First-principles data

[r²SCAN] CsGdTe4 (P4/nbm, No. 125), neutral native Gd interstitial, simulation box of 24 atoms (remark: doubtful): total spin magnetic moment of the cell = 34.89 Bohr magnetons, maximum local spin moment = 7.103 Bohr magnetons
[GGA-PBEsol] LiBi4Nb3O14 (C2/c, No. 15), neutral Bi vacancy (7-fold site), simulation box of 44 atoms (remark: doubtful: the cell isn't fully relaxed): total spin magnetic moment of the cell = 1 Bohr magnetons, maximum local spin moment = 0.199 Bohr magnetons
[GGA-PBEsol] BaHfAs2O8 (C2/m, No. 12), Cl incorporated on the O sublattice (site 2 of 3), 1-in-24 replacement: total spin magnetic moment of the cell = 1 Bohr magnetons, maximum local spin moment = 0.225 Bohr magnetons
[LDA] Y3PO3 (P-1, No. 2), F incorporated on the O sublattice (site 3 of 3), 1-in-12 replacement (remark: doubtful): total spin magnetic moment of the cell = 0.484 Bohr magnetons, maximum local spin moment = 0.040 Bohr magnetons
[PBEsol+SOC] Ba3Ru2NiO9 (P-3m1, No. 164), neutral Ba vacancy (site 1 of 2), simulation box of 30 atoms (remark: not the ground state; doubtful: the moment doesn't fit the electron count, so bands are partly filled on this k-mesh): total spin magnetic moment of the cell = 1.674 Bohr magnetons, maximum local spin moment = 0.598 Bohr magnetons, magnitude of the largest atomic orbital magnetic moment = 0.045 Bohr magnetons
[GGA-PBEsol] ScSbO4 (C2/c, No. 15), N incorporated on the O sublattice (next to 2 Sb and 1 Sc), 1-in-16 replacement: total spin magnetic moment of the cell = 1 Bohr magnetons, maximum local spin moment = 0.606 Bohr magnetons
[r²SCAN] Cd3Ga2HfO8 (P1, No. 1), Ag incorporated on the Cd sublattice (site 3 of 3), 1-in-6 replacement: total spin magnetic moment of the cell = 1 Bohr magnetons, maximum local spin moment = 0.357 Bohr magnetons
[r²SCAN] TiGe3O8 (Pmmm, No. 47), Sb incorporated on the Ge sublattice (site 2 of 3), 1-in-9 replacement (remark: doubtful): total spin magnetic moment of the cell = 0.000 Bohr magnetons, maximum local spin moment = 0.000 Bohr magnetons
[r²SCAN] M-YTaO4 (C2/c), Sn substituting for Y, 1 in 4 (remark: doubtful: the moment doesn't fit the electron count, so bands are partly filled on this k-mesh): total spin magnetic moment of the cell = 0.625 Bohr magnetons, maximum local spin moment = 0.161 Bohr magnetons
[HSE] Ti2Rh (I4/mmm, No. 139), Mn incorporated on the Ti sublattice, 1-in-18 replacement (remark: doubtful): total spin magnetic moment of the cell = 2.615 Bohr magnetons
[LDA] beta-Mn3Al9Si, Mg incorporated on the Mn sublattice, 1-in-6 replacement (remark: doubtful: the moment doesn't fit the electron count, so bands are partly filled on this k-mesh): total spin magnetic moment of the cell = 2.419 Bohr magnetons, maximum local spin moment = 0.695 Bohr magnetons
[TASK] thortveitite-type indium pyrosilicate, Pb incorporated on the In sublattice, 1-in-6 replacement: total spin magnetic moment of the cell = 1 Bohr magnetons, maximum local spin moment = 0.294 Bohr magnetons
[rMS-RPBEl] cubic elpasolite Cs2KInCl6, Hg incorporated on the In sublattice, 1-in-4 replacement: total spin magnetic moment of the cell = 0.999 Bohr magnetons, maximum local spin moment = 0.146 Bohr magnetons
[MS1] AgCl (silver monochloride) (R3m, No. 160), S incorporated on the Cl sublattice (site 2 of 3), 1-in-12 replacement (remark: doubtful: the moment doesn't fit the electron count, so bands are partly filled on this k-mesh): total spin magnetic moment of the cell = 0.850 Bohr magnetons, maximum local spin moment = 0.197 Bohr magnetons
[AK13] akimotoite (MgSiO3) (R-3), Rh substituting for Mg, 1 in 14: total spin magnetic moment of the cell = 0.998 Bohr magnetons
[v2-sregTM] Cd2HgTe3 (P-4m2, No. 115), neutral Cd vacancy (site 2 of 3), simulation box of 24 atoms (remark: doubtful): total spin magnetic moment of the cell = 0.306 Bohr magnetons, maximum local spin moment = 0.036 Bohr magnetons
[AM05] NbSi7N8O4 (P1), far pair: total spin magnetic moment of the cell = 2 Bohr magnetons, maximum local spin moment = 0.736 Bohr magnetons
[r2SCAN+D3(BJ)] AsOF (P21, No. 4), neutral H interstitial, simulation box of 36 atoms: total spin magnetic moment of the cell = 1 Bohr magnetons, maximum local spin moment = 0.421 Bohr magnetons
[GGA-PBEsol] MgNiO3 (R-3), neutral Ni vacancy, 40-atom cell: total spin magnetic moment of the cell = 4 Bohr magnetons, maximum local spin moment = 0.459 Bohr magnetons
[GGA-PBEsol] Rb2HfClBr5 (I4mm), Se substituting for Br (5-fold site), 1 in 20: total spin magnetic moment of the cell = 1 Bohr magnetons, maximum local spin moment = 0.502 Bohr magnetons
[LDA] K2ScTlI6 (R3), Ba substituting for K (site 1 of 2), 1 in 8: total spin magnetic moment of the cell = 0.974 Bohr magnetons, maximum local spin moment = 0.205 Bohr magnetons
[r2SCAN+rVV10] cubic barium silicide, Co incorporated on the Si sublattice, 1-in-32 replacement: total spin magnetic moment of the cell = 1 Bohr magnetons, maximum local spin moment = 1.190 Bohr magnetons
[r²SCAN] HfZrTaS6 (P3m1, No. 156), Cr incorporated on the Ta sublattice, 1-in-4 replacement (remark: doubtful): total spin magnetic moment of the cell = 3.207 Bohr magnetons
[GGA-PBEsol] AlSb (aluminium antimonide), Nb incorporated on the Al sublattice, 1-in-16 replacement: total spin magnetic moment of the cell = 1.999 Bohr magnetons, maximum local spin moment = 1.264 Bohr magnetons